We ran optB88-vdW//r2SCAN+rVV10 on the reaction O-H* + HfCl4 → O-HfCl3* + HCl at a full inhibitor layer of bis(dimethylamino)dimethylsilane (bound by SiMe2(NMe2)2 + H* → SiC4H12N* + C2H7N; 2.1 per nm²), less one molecule per cell, on amorphous SiO$_2$ with 4.1×10¹⁴ OH/cm² (1.45 nm² supercell) (remark: not checked against measurements; an unconfirmed saddle; one patch of a glass that a learned potential made; the reference layer relaxed to a lower form; the slab has a lower form) and found that its transition-state energy (relative to the separated reactants) is -0.46 eV, its activation barrier (from the adsorbed state) is 0.61 eV and its shift of the transition-state energy by the inhibitor (inhibited less uninhibited surface, each at its best site) is 0.23 eV. We ran optB88-vdW//r2SCAN+rVV10 on the reaction HfCp(NMe2)3 → Hf(C5H5)(NMe2)2* + NMe2* (HfCp(NMe2)3 = (cyclopentadienyl)tris(dimethylamido)hafnium) at a full inhibitor layer of 1,3-dimethylimidazol-2-ylidene (bound by IMe → C5H7N2* + ½ H2; 3.8 per nm²), less one molecule per cell, on pristine Ru(0001) (1.57 nm² supercell) (remark: not checked against measurements) and found that its transition-state energy (relative to the separated reactants) is 1.77 eV, its activation barrier (from the adsorbed state) is 3.08 eV and its shift of the transition-state energy by the inhibitor (inhibited less uninhibited surface, each at its best site) is 3.48 eV. We ran PBE0-D3(BJ) on r2SCAN+rVV10 geometries on the reaction Si-F + HF → Si-F + HF of one molecule with one Si-F bond in fluorosilicate glass (SiOF) with 7% F (modelled as Si36F8O68) (lowest found in a search over such bonds) (remark: barely checked against measurements; the glass is a bond-switching model; probably about 0.2 eV too low, to judge by coupled cluster on molecules) and found that its transition-state energy (relative to the free gas and the empty glass) is 1.17 eV. When the reaction Si-O + HF → Si-F + H-O of one molecule with one Si-O bond in methyl-terminated OSG (SiCOH) with Me/Si ≈ 0.67 (Si$_{27}$C$_{18}$O$_{45}$H$_{54}$ cell) (lowest value found among bonds of this type) is calculated with r2SCAN on r2SCAN+rVV10 geometries (remark: barely checked against measurements; the glass is a bond-switching model; probably about 0.2 eV too low, to judge by coupled cluster on molecules), the transition-state energy (relative to the free gas and the empty glass) is 0.69 eV. When the reaction Ru(tmm)(CO)3 → Ru(tmm)(CO)2* + CO* (Ru(tmm)(CO)3 = tricarbonyl(trimethylenemethane)ruthenium) at a full inhibitor layer of pyridine (bound by pyridine → C5H4N* + ½ H2; 4.7 per nm²), less one molecule per cell, on pristine Cu(111) (1.48 nm² supercell) is calculated with rev-vdW-DF2//r2SCAN+rVV10 (remark: not checked against measurements; an unconfirmed saddle; the inhibitors move aside, over an unknown barrier), the transition-state energy (relative to the separated reactants) is 1.60 eV, the activation barrier (from the adsorbed state) is 2.09 eV and the shift of the transition-state energy by the inhibitor (inhibited less uninhibited surface, each at its best site) is 1.67 eV. When the reaction Ta(NtBu)(NMe2)3 → Ta(NtBu)(NMe2)2* + NMe2* (Ta(NtBu)(NMe2)3 = (tert-butylimido)tris(dimethylamido)tantalum) at a full inhibitor layer of aniline (bound by aniline → C6H6N* + ½ H2; 2.0 per nm²) on bare W(110) (1.48 nm² cell) is calculated with optB88-vdW//r2SCAN+rVV10 (remark: not checked against measurements), the transition-state energy (relative to the separated reactants) is -0.47 eV, the activation barrier (from the adsorbed state) is 0.79 eV, the shift of the transition-state energy by the inhibitor (inhibited less uninhibited surface, each at its best site) is 3.25 eV and the reaction energy (from the separated reactants to the adsorbed products) is -1.29 eV. When the reaction O-H* + MoO2Cl2 → O-MoO2Cl* + HCl at a full inhibitor layer of (dimethylamino)trimethylsilane (bound by SiMe3(NMe2) + H* → SiC3H9* + C2H7N; 2.0 per nm²) on β-Si$_3$N$_4$(0001) with 6.0 OH/nm² and 6.0 NH/nm² (1.50 nm² supercell) is calculated with HSE06-D3(BJ)//r2SCAN+rVV10 (remark: not checked against measurements; from a constrained structure, not a true saddle; the slab has a lower form), the transition-state energy (relative to the separated reactants) is 0.62 eV and the activation barrier (from the adsorbed state) is 1.12 eV. When the reaction Si-CH3 + HCl → Si-Cl + CH4 of one molecule with one Si-CH3 bond in Si$_{30}$C$_{10}$O$_{55}$H$_{30}$ model of organosilicate glass (SiCOH) with a methyl-to-silicon ratio of 1:3 (1.84 Å bond selected for a low-energy activated complex, first shell of 3 O and 1 C for the attacked Si, 3 H and 1 Si for the leaving C, Si–C–neighbor angles 110°, 111°, 112°) is calculated with r2SCAN+rVV10 (remark: barely checked against measurements; the glass is a bond-switching model; probably about 0.2 eV too low, to judge by coupled cluster on molecules), the transition-state energy (relative to the free gas and the empty glass) is 1.56 eV and the activation barrier (from the molecule's lowest state beside the bond) is 1.96 eV. We ran ωB97M-V//r2SCAN+rVV10 on the reaction O-H* + HBpin → O-B(pin)* + H2 (HBpin = pinacolborane) on amorphous Al$_2$O$_3$ with 7.2×10¹⁴ OH/cm² (1.11 nm² supercell) (remark: r2SCAN+rVV10 missed its lab check on barriers; a higher saddle may lie on the way; one patch of a glass that a learned potential made; other bonds change too; the slab has a lower form) and found that its transition-state energy (relative to the separated reactants) is -0.30 eV. When the reaction Al-N + H2 → Al-H + H-N of one molecule with one Al-N bond in AlN glass (attack at Al 4-fold coordinated by N, leaving N 3-fold coordinated by Al at 107° and 136° to the reacting bond, one 1.79 Å bond chosen for low product energy) is calculated with r2SCAN on r2SCAN+rVV10 geometries (remark: barely checked against measurements; a learned potential made the glass; probably about 0.2 eV too low, to judge by coupled cluster on molecules; the search is unsure in glasses with a metal; the attacked bond doesn't fully break), the transition-state energy (relative to the free gas and the empty glass) is 1.79 eV and the activation barrier (from the molecule's lowest state beside the bond) is 0.45 eV. When the reaction [C5H7O2]* + Mo(NtBu)2(NMe2)2 → NMe2* + [C5H7O2]Mo(NtBu)2(NMe2)* (Mo(NtBu)2(NMe2)2 = bis(tert-butylimido)bis(dimethylamido)molybdenum) at a full inhibitor layer of acetylacetone (enol) (bound by Hacac → C5H7O2* + ½ H2; 3.3 per nm²), less one molecule per cell, on pristine Mo(110) (1.54 nm² supercell) is calculated with r2SCAN+rVV10 (remark: not checked against measurements; from a constrained structure, not a true saddle), the transition-state energy (relative to the separated reactants) is 1.07 eV and the activation barrier (from the adsorbed state) is 2.04 eV. When the reaction HfCl4 → HfCl3* + Cl* at a full inhibitor layer of 3-hexyne (bound by hexyne + H* → C6H11*; 2.5 per nm²) on amorphous HfO$_2$ with 6.7×10¹⁴ OH/cm² (1.19 nm² supercell) is calculated with r2SCAN+rVV10 (remark: not checked against measurements; a lower path may exist; includes a rearrangement of the surface; one patch of a glass that a learned potential made; the top may be a constrained point on the way into the layer), the transition-state energy (relative to the separated reactants) is -0.02 eV and the shift of the transition-state energy by the inhibitor (inhibited less uninhibited surface, each at its best site) is 2.25 eV. We ran rev-vdW-DF2//r2SCAN+rVV10 on the reaction Hf(NMe2)4 → HfC8H24N4(H2)* (in which the surface's O-H bond parts, with what it took from the surface in brackets; Hf(NMe2)4 = tetrakis(dimethylamido)hafnium) at a full inhibitor layer of bis(dimethylamino)dimethylsilane (bound by SiMe2(NMe2)2 + H* → SiC4H12N* + C2H7N; 3.1 per nm²), less one molecule per cell, on amorphous Ta$_2$O$_5$ with 4.7×10¹⁴ OH/cm² (1.27 nm² supercell) (remark: not checked against measurements; a lower path may exist; from a constrained structure, not a true saddle; one patch of a glass that a learned potential made; the slab has a lower form) and found that its transition-state energy (relative to the separated reactants) is 0.14 eV and its activation barrier (from the adsorbed state) is 0.78 eV. We ran r2SCAN+rVV10 on the reaction Hf(MeCp)2Me2 → Hf(MeCp)Me2* + MeCp* (Hf(MeCp)2Me2 = dimethylbis(methylcyclopentadienyl)hafnium) on bare Pt(111) (1.07 nm² cell) (remark: this method missed its lab check on barriers; a higher saddle may lie on the way; crowded by its periodic images; its electronic state is in doubt; the saddle may be that of another motion) and found that its transition-state energy (relative to the separated reactants) is -2.27 eV. We ran r2SCAN on r2SCAN+rVV10 geometries on the reaction Si-C + HF → Si-F + H-C of one molecule with one Si-C bond in hydrogenated amorphous SiCN with 39 atomic percent hydrogen (simulated as Si$_{36}$N$_{22}$C$_{28}$H$_{54}$) (one bond of length 1.89 Å, chosen for low product energy, between the attacked Si (bound to 1 H, 1 N and 2 C) and the departing C (bound to 1 H and 3 Si, at 90°, 110° and 146° to the bond)) (remark: barely checked against measurements; the glass is a bond-switching model; probably about 0.2 eV too low, to judge by coupled cluster on molecules) and found that its transition-state energy (relative to the free gas and the empty glass) is 0.72 eV and its activation barrier (from the molecule's lowest state beside the bond) is 0.98 eV. When the reaction [C4H9S]* + MoCl5 → Cl* + [C4H9S]MoCl4 at a full inhibitor layer of butanethiol (bound by BuSH + OH* → C4H9S* + H2O; 5.7 per nm²) on wz-CoO(0001) with 5.7 bridging OH nm⁻², as a model of the native oxide on cobalt (1.40 nm² supercell) is calculated with rev-vdW-DF2//r2SCAN+rVV10 (remark: not checked against measurements; a higher saddle may lie on the way; from a constrained structure, not a true saddle; its electronic state is in doubt; this method nearly closes the oxide's gap), the transition-state energy (relative to the separated reactants) is 1.54 eV and the activation barrier (from the adsorbed state) is 2.26 eV. We ran PBE0-D3(BJ) on r2SCAN+rVV10 geometries on the reaction Zr-O + NH3 → Zr-NH2 + H-O of one molecule with one Zr-O bond in ZrO$_2$ glass (at one 2.18 Å bond picked for a low product, with the attacked Zr bonded to 6 O, and the leaving O to 4 Zr at angles of 100°, 103° and 106° to the bond) (remark: barely checked against measurements; a learned potential made the glass; other bonds change too; probably about 0.2 eV too low, to judge by coupled cluster on molecules; the search is unsure in glasses with a metal; the attacked bond doesn't fully break) and found that its transition-state energy (relative to the free gas and the empty glass) is 1.70 eV and its activation barrier (from the molecule's lowest state beside the bond) is 1.79 eV. We ran r2SCAN on r2SCAN+rVV10 geometries on the reaction Si-O + NH3 → Si-NH2 + H-O of one molecule with one Si-O bond in amorphous Si2N2O (at one 1.61 Å bond picked as typical, with the attacked Si bonded to 3 O and 1 N, and the leaving O to 2 Si at an angle of 122° to the bond) (remark: barely checked against measurements; a learned potential made the glass; probably about 0.2 eV too low, to judge by coupled cluster on molecules; the attacked bond doesn't fully break) and found that its transition-state energy (relative to the free gas and the empty glass) is 3.29 eV. When the reaction [C2H6N]* + Ru(EtCp)(dmpd) → dmpd* + [C2H6N]Ru(EtCp)* (Ru(EtCp)(dmpd) = (2,4-dimethylpentadienyl)(ethylcyclopentadienyl)ruthenium) at a full inhibitor layer of bis(dimethylamino)dimethylsilane (bound by SiMe2(NMe2)2 → SiC4H12N* + C2H6N*; 1.1 per nm²), less one molecule per cell, on clean TiN(100) (1.78 nm² supercell) is calculated with r2SCAN+rVV10 (remark: not checked against measurements; a structure isn't fully relaxed; from a constrained structure, not a true saddle; its electronic state is in doubt), the transition-state energy (relative to the separated reactants) is 2.71 eV and the activation barrier (from the adsorbed state) is 3.93 eV. We ran optB88-vdW//r2SCAN+rVV10 on the reaction Ru(tmm)(CO)3 → Ru(tmm)(CO)2* + CO* (Ru(tmm)(CO)3 = tricarbonyl(trimethylenemethane)ruthenium) at a full inhibitor layer of bis(dimethylamino)dimethylsilane (bound by SiMe2(NMe2)2 → SiC6H17N2* + ½ H2; 0.7 per nm²) on pristine Co(0001) (1.47 nm² supercell) (remark: not checked against measurements; from a constrained structure, not a true saddle) and found that its transition-state energy (relative to the separated reactants) is -2.06 eV and its shift of the transition-state energy by the inhibitor (inhibited less uninhibited surface, each at its best site) is 0.16 eV.